Simulation summary

Within r2SCAN on HSE06 geometries, C replacing N paired with Mg replacing Al in wurtzite aluminum nitride (charge 0, spin 1, about Cs symmetry, nucleus: Mg with 3 N at 1.99 Å and 1 C at 2.24 Å, part of the defect, 2.24 Å from the atom with the most spin) (remark: the ground state is unsure) is found to have a quadrupole coupling eQVzz/h of ²⁵Mg of 19.8 MHz and a net spin on the atom (in its Voronoi cell) of 0.060 electrons.
Cu impurity in trinickel silicide (space group No. 221) (rich limits set by the pure elements or spontaneous vacancies, ignoring other compounds) was studied in DFT (r2SCAN) (remark: this method missed its lab check; this route is in doubt), where its equilibrium activation energy of diffusion by Ni vacancies, from its most stable site (Ni-rich) equals 2.63 eV and its equilibrium activation energy of diffusion by Ni vacancies, from its most stable site (Si-rich) equals 2.05 eV.
Hg replacing In in bixbyite indium oxide (charge 0, spin 1/2, on the In site with 6 O at a mean 2.19 Å, about C2 symmetry, nucleus: In with 6 O at 2.11 to 2.22 Å, 4.17 Å from the atom with the most spin, mean of 2 alike) was studied in DD-PBE0 on HSE06 geometries (remark: the isotropic part lacks core polarization), where its isotropic ¹¹⁵In hyperfine coupling a equals -23.3 MHz and its axial ¹¹⁵In hyperfine coupling b (A∥ = a + 2b) equals -0.48 MHz.
Within HISS, Ru replacing Cd in sphalerite-type cadmium telluride (net spin 3 μB at charge +1 and 4 μB at charge 0, in a metastable form at charge +1) (remark: a lower electronic state was found; one charge would lose its carrier to a band; such barriers missed their lab check, and real ones can be far lower) is found to have a classical capture barrier from the configuration-coordinate curves (electron capture at charge +1) of 1.54 eV.
W replacing Mg in magnesium aluminate spinel (space group No. 227) was studied in DFT (r2SCAN), where its distance from the W atom to its nearest neighbour, O (charge +4) equals 1.78 Å, its displacement of the W atom from the lattice site (charge +4) equals 0.00 Å, its distance from the W atom to its nearest neighbour, O (charge +3) equals 1.85 Å, its displacement of the W atom from the lattice site (charge +3) equals 0.01 Å, its distance from the W atom to its nearest neighbour, O (charge +1) equals 1.92 Å and its displacement of the W atom from the lattice site (charge +1) equals 0.33 Å.
SiHCl3 adsorbed on Ni/Si-terminated NiSi(111) precovered with 1.3 iPr-amd per nm² (1.54 nm² cell, iPr-amd: N,N'-diisopropylacetamidinate) was studied in optB88-vdW//rev-vdW-DF2 (remark: the same calculation in rev-vdW-DF2 missed its lab check on clean surfaces), where its adsorption energy (negative if bound) equals -0.65 eV.
Within hybrid DFT (HSE06), Ni on a lattice site in germanium-I (in its lowest form at each charge) (remark: the spin is unsure) is found to have a transition level above the valence band top at a hydrostatic volume change of -1.5% (0/-1) of 0.138 eV, a transition level above the valence band top at a hydrostatic volume change of +1.5% (0/-1) of 0.135 eV, a transition level above the valence band top at -1% strain under uniaxial stress along [110] in the most favourable orientation (0/-1) of 0.086 eV and a transition level above the valence band top at +1% strain under uniaxial stress along [110] in the most favourable orientation (0/-1) of 0.037 eV.
Within r2SCAN+rVV10, the band of the Hf-O stretch of OH bonded to two Hf (one mode per cell) at the reacting site after the step O-H* + MoOCl4 → O-MoOCl3* + HCl on hydroxylated (-111) face of monoclinic-phase HfO2 with singly coordinated OH at 2.3 nm⁻² and bridging OH at 2.3 nm⁻² (1.3 nm² cell) (remark: such values missed their lab check in r2SCAN+rVV10; other bonds also changed, which the equation doesn't show; the product may have lower forms; less sure, as it couples to atoms that were held) is found to have a harmonic wavenumber of 534 cm-1.
Within RPBE on r2SCAN geometries, Sb diffusion by exchange with a vacancy in AlOs (space group No. 221) (on Al's site, paired with a vacancy of Al) (remark: not checked against measurements; in the lowest pair an atom of Os has filled the Al vacancy and left its own site empty) is found to have a solute-vacancy binding energy (positive if they attract) of 0.43 eV.
Within RPBE on r2SCAN geometries, Nb on Al's site in CuAl2 (space group I4/mcm) (remark: not checked against measurements) is found to have a solution energy (against bulk Nb and bulk Al) of 0.25 eV.
Within DFT-PBEsol, randomly placed Zn atoms on Ru sites in RuAl (space group Pm-3m) (2.8 per 100 lattice sites, or 6% of the Ru sites) is found to have a root-mean-square displacement of the atoms from their lattice sites of 0.06 Å and a largest principal strain against the perfect crystal at equal volume (in any cell, uncertain by up to 2 points) of 0.3 %.
An N atom (bonded to 2 C and As, and to Cu of the surface) of intact adsorbed As(NMe2)3 on adsorbate-free Cu(111) (coverage 1.14 per nm²) was studied in RPBE ΔSCF on r2SCAN+rVV10 geometries (remark: not checked against measurements), where its core-level N 1s binding-energy shift (relative to N bonded to 2 C and As in gaseous As(NMe2)3, after adding the adsorbate-free surface's work function) equals 0.03 eV.
NH2 on OCH3-functionalized α-cristobalite SiO2(101) (4.9 OCH3 per nm²) (coverage 0.61 per nm², intact) was studied in r2SCAN+rVV10 (remark: at best metastable, as a reacted form is lower in r2SCAN+rVV10), where its deformation energy of the surface equals 0.04 eV, its deformation energy of the adsorbate equals 0.01 eV, its interaction energy of the deformed adsorbate and surface equals -0.38 eV, its nonlocal dispersion term of the adsorption energy equals -0.11 eV, its zero-point energy change on adsorption equals 0.07 eV and its highest harmonic wavenumber of the adsorbate equals 3424 cm-1.
P replacing Si in zircon-type ZrSiO4 (net spin 1 μB at charge 0 and 0 μB at charge -1, in a metastable form at charge 0) was studied in hybrid DFT (HSE06) (remark: one charge is never the lowest (negative U); it has rearranged away from the named sites; one vibration describes it poorly; such values missed their lab check), where its Huang Rhys factor (charge 0, from the geometry of charge -1) equals 38, its effective phonon energy (charge 0, along the 0/-1 configuration coordinate) equals 73 meV, its Huang Rhys factor (charge -1, from the geometry of charge 0) equals 38, its effective phonon energy (charge -1, along the 0/-1 configuration coordinate) equals 54 meV and its emission width at 0 K (hole capture at charge -1) equals 0.55 eV.
Cd replacing Si in 4H-silicon carbide (space group No. 186) (4H polytype, charge 0, spin 1, on the hexagonal site of Si, about Cs symmetry, nucleus: Si with 4 C at 1.85 to 1.89 Å, 1.85 Å from the atom with the most spin, mean of 2 alike) was studied in r2SCAN on HSE06 geometries (remark: rough, as it's sensitive to the k-mesh; the isotropic part lacks core polarization), where its isotropic ²⁹Si hyperfine coupling a equals 11.6 MHz and its axial ²⁹Si hyperfine coupling b (A∥ = a + 2b) equals -0.78 MHz.
Within LC-ωPBE-D3(BJ)/SMD//B3LYP-D4, the aqueous cleavage of the Ge-Ge bond of Ge(OH)-Ge at a corner of a ten-atom cage cut from germanium and capped with H, as on a (111) face (a cluster model of germanium) by F⁻ (3 further explicit waters, etchant at 1 mol/L, direct path with no adduct) (remark: this method missed its lab check; the change with temperature is unreliable; ωB97M-V's barriers for Ge and SiGe are far above those from measured etch rates) is found to have a log10 of the Eyring rate per bond in s⁻¹ (80 °C, 1 mol/L of etchant) of -12.2.
Within r2SCAN+rVV10, rutile TiO2 with 2 Ga for Ti and 1 Mo for Ti in 16 formula units (lowest arrangement found, stress-free, space group Cm, the ideal rutile cell's axes a ≤ b) (remark: not checked against measurements) is found to have a lattice constant a of 4.591 Å, a lattice constant b of 4.591 Å, a lattice constant c of 2.951 Å, a volume per formula unit of 31.11 Å³ and a largest deviation of a cell angle from 90° of 0.3 degrees.
Within hybrid DFT (HSE06), an OH-treated Ga dangling bond (N3 back-bonded) near the SiO2/GaN interface on the polar faces (0.6 Å into the GaN from interface 1, the Ga face, (0001), of GaN against SiO2) (remark: one site in one model; the passivant also bonds to other atoms; this method missed its lab check) is found to have an isotropic N-14 hyperfine coupling of the atom with the most spin (charge state +1) of 31.0 MHz.
the aqueous cleavage of the Si-N bond of Si(OH)3-N(CH3)SiH3 (a cluster model of SiCN) by H3PO4 (3 further explicit waters, etchant at 1 mol/L, associative path) was studied in ωB97M-V/SMD//B3LYP-D4 (remark: this method missed its lab check; a structure keeps a stray imaginary mode), where its electronic energy of the second transition state relative to the separated reactants (Si-N breaks) equals -66.5 kJ/mol.
the dissociation of adsorbed SiH4 into adsorbed SiH3 and H on CH2CHCH2-precovered Co/Si-terminated CoSi(100) (3.4 CH2CHCH2/nm²) (1.17 nm² cell) was studied in harmonic transition-state theory on optB88-vdW//rev-vdW-DF2 (remark: the same calculation in rev-vdW-DF2 missed its lab check on clean surfaces' barriers; the layer rearranges into a higher form than its reference, and a lower one may exist), where its log10 of the backward rate constant in s⁻¹ (300 °C, per site at unit coverages) equals 11.4 and its log10 of the reaction probability per collision from the gas (300 °C, if the layer doesn't block it) equals 0.0.
Nb_Mg-doped MgZnO2 (Pmc21) at 12.5% site fraction, 2.6×10²¹ Nb/cm³ (ordered alloy, periodic array of neutral dopants, at the undoped r2SCAN lattice, no spin-orbit coupling) was studied in DFT (r2SCAN) (remark: not checked against measurements), where its dopant scattering potential for electrons (rms matrix element times cell volume, between states 0.96 Å⁻¹ apart and 1.88 eV from the band edge) equals 21 eV Å³.
Within r2SCAN+rVV10 with HSE06 band edges, Br replacing Te in α-antimony telluride (on the 3a site with 6 Sb neighbours at a mean 3.17 Å) (remark: this method missed its lab check) is found to have a highest stable charge of 1 e and a lowest stable charge of 0.00 e.
Within harmonic transition-state theory on RPBE//rev-vdW-DF2, the splitting of adsorbed SiI2N(C(CH3)(NCH3))(CH3) into surface-bound SiI2 and N,N'-dimethylacetamidinate fragments on the CoSi2(110) face terminated by both cobalt and silicon (Me-amd: N,N'-dimethylacetamidinate) (remark: an adsorbate has partly split) is found to have a log10 of the backward rate constant in s⁻¹ (300 °C, per site at unit coverages) of 4.4.
the reaction of adsorbed MoO2Br2 with adsorbed SiI3 to adsorbed MoO2Br and adsorbed SiBrI3 on Si-terminated hexagonal MoSi2(10-11) was studied in rev-vdW-DF2 (remark: this method puts whole depositions too far uphill; the surface itself rearranges; an adsorbate has partly split), where its reaction energy (each species adsorbed separately) equals 1.08 eV.